Computed values

1. cubic ZrNiCu4 (F-43m): LDA (remark: doubtful: it includes the strain energy of another functional's geometry) formation energy -0.2 eV/atom
2. monoclinic In3Ga2Sb5 (Cm): PBEsol formation energy -0.1 eV/atom
3. orthorhombic CdAlAsO (Pca21): HSE06 formation energy -1.0 eV/atom
4. tetragonal Sc3HfCu2 (P4/mmm): r²SCAN formation energy -0.2 eV/atom
5. rhombohedral Rb4ZnSb2 (R-3m): r2SCAN+SOC formation energy -0.6 eV/atom
6. Bi2TeO6 (Ccce): MACE-MPA-0 (machine-learned potential) formation energy -1.3 eV/atom
7. Zn2Si2P3Sb (C2): PBEsol formation energy -0.2 eV/atom
8. tetragonal VGaFe2 (P4/mmm): HSE06 formation energy 0.3 eV/atom
9. SrAl (Cmcm): HSE06 (remark: doubtful: it includes the strain energy of another functional's geometry) formation energy -0.2 eV/atom
10. orthorhombic Zr3Sn (Pmmn): TM (remark: doubtful: it includes the strain energy of another functional's geometry) formation energy -0.5 eV/atom
11. monoclinic Hg2Al3GaSe4 (Cm): PBEsol formation energy -0.5 eV/atom
12. rhombohedral In2B2P3Sb (R3m): TM formation energy 0.2 eV/atom
13. monoclinic MgAgSe2O6 (C2/m): rMS-RPBEl formation energy -0.9 eV/atom
14. orthorhombic MgSc3O (Pmmm): PBEsol formation energy -1.3 eV/atom
15. trigonal Sn2P2Te5 (P-3m1): PBEsol (remark: doubtful: it includes the strain energy of another functional's geometry) formation energy 0.0 eV/atom
16. cubic Ba2NiTeO6 (Fm-3m): r²SCAN (remark: not the ground state) formation energy -2.1 eV/atom
17. triclinic Mg6Se2TeS3 (P1): r²SCAN formation energy -1.5 eV/atom
18. monoclinic Ge2Sn2S3Se (Pm): PET-OMat-S (machine-learned potential) (remark: doubtful: it relaxed to a cell whose proportions differ from the given one's by over 8%) formation energy -0.3 eV/atom
19. C3H12GaN (R3m): vdW-DF-cx (remark: doubtful: it includes the strain energy of another functional's geometry) formation energy -0.1 eV/atom
20. MoVC (P21/m): r2SCAN+SOC formation energy -0.4 eV/atom
21. rhombohedral NaBi2TaO6 (R3): r2SCAN+D3(BJ)-ATM (remark: doubtful: it includes the strain energy of another functional's geometry) formation energy -2.1 eV/atom
22. rhombohedral Li5Br4F (R-3m): AM05 formation energy -1.7 eV/atom
23. tetragonal CaNiAgSi2 (I-4m2): MS2 (remark: doubtful: it includes the strain energy of another functional's geometry) formation energy -0.3 eV/atom
24. AgAlGeS4 (I-4): r²SCAN formation energy -0.7 eV/atom
25. trigonal BaCaZn2In2 (P-3m1): PBEsol formation energy -0.4 eV/atom
26. cubic Ba4Te3O (Pm-3m): LDA (remark: doubtful: it includes the strain energy of another functional's geometry) formation energy -1.7 eV/atom
27. rhombohedral Al5P2As2Bi (R3m): r2SCAN-L formation energy -0.5 eV/atom
28. Ti2Ag3 (C2/m): PBEsol formation energy 0.1 eV/atom
29. tetragonal VW2Mo5 (I4/mmm): HSE06 formation energy -0.1 eV/atom
30. orthorhombic BaPt2Au3 (Cmmm): HSE06 formation energy -0.6 eV/atom
31. rhombohedral GaAl3N4 (R-3m): RPA@r2SCAN formation energy -1.1 eV/atom
32. hexagonal Mo4SnGeC2 (P-6m2): r2SCAN+SOC formation energy 0.0 eV/atom